formula	space group	system	theory	remark	energy relative to the ferromagnetically initialized state [meV per Fe atom]
Pt4Fe5	I4/mmm, no. 139	antiferromagnetic order between adjacent (001) planes	TM	doubtful: it includes the strain energy of another functional's geometry	85.59
Sr2Fe2OSe2F2	I4/mmm	spins alternating (101) planes	LDA	doubtful: it includes the strain energy of another functional's geometry	38.52
FeCaSi2O6	C2/c, no. 15	spin-paired calculation	LDA+U	doubtful: it includes the strain energy of another functional's geometry	1361
Ta2WFe	P4/mmm	no spin	BLYP+SOC	doubtful: it includes the strain energy of another functional's geometry	57.62
BaFeSbO6	P312	spins alternating (0001) planes	PBEsol+SOC	doubtful: it includes the strain energy of another functional's geometry	-2.65
FeCdC2O6	R-3, no. 148	antiferromagnetic order between adjacent (10-11) planes	r2SCAN	doubtful: the cells may be in different spin or electronic states, so their differences needn't come from the stated change	-282.5
Fe2YbGe2	I4/mmm, no. 139	antiferromagnetic order between adjacent (001) planes	PBEsol+SOC	doubtful: it includes the strain energy of another functional's geometry	-25.49
FeY2C2	C2/m, no. 12	spin-paired calculation	LDA	doubtful: it includes the strain energy of another functional's geometry	14.12
ordered FeIn0.125Ga0.125Al0.75	Fmmm, no. 69	spin-paired calculation	r2SCAN	doubtful: it includes the strain energy of another functional's geometry	110.2
FeAlAg2Cl6I2	P1, no. 1	antiferromagnetic order between adjacent (010) planes	LDA	doubtful: it includes the strain energy of another functional's geometry	-19.34
iron distannide (FeSn2)	Fddd, no. 70	spin-paired calculation	r2SCAN	doubtful: it includes the strain energy of another functional's geometry	523.3
AlFe2Ge	Fmm2, no. 42	antiferromagnetic order between adjacent (001) planes	BEEF-vdW	doubtful: it includes the strain energy of another functional's geometry	-0.01
FeS6F2	P-1, no. 2	spin-paired calculation	LDA+U	doubtful: it includes the strain energy of another functional's geometry	1871
BiFe2NaO6	R3, no. 146	spin-paired calculation	LAK	doubtful: it includes the strain energy of another functional's geometry	1746
Al3Fe8	R-3m, no. 166	spin-paired calculation	WC	doubtful: it includes the strain energy of another functional's geometry	379.1
Fe3Zn	R-3m	no spin	optB86b-vdW	doubtful: it includes the strain energy of another functional's geometry	-6.72